DFT results

Calculations on the (010) facet of barium uranium oxide (BaUO4) in Pbcm (top layer Ba, then 2 O, from the bulk band edges) with r2SCAN meta-GGA yield an ionization potential of 4.11 eV.